compound	symmetry	case	functional	result
Ce2Co3IrB4C2	C222, #21	-	SG4	electronic DOS in a window of about ±0.4 eV centered on the Fermi energy 0.893 states/eV per atom; E_mix (ref. CeIr2B2C and CeCo2B2C, both I4/mmm) -3.227 meV/atom
Fe3Co4Ni5	P2/m	Zn substituting for Ni (site 1 of 3), 1 in 10	r2SCAN meta-GGA	electronic DOS in a window of about ±0.4 eV centered on the Fermi energy 0.626 states/eV per atom; near-E_F spin polarization -55.84 %; cell spin magnetic moment 37.14 Bohr magnetons; maximum atom-resolved spin moment 3.058 Bohr magnetons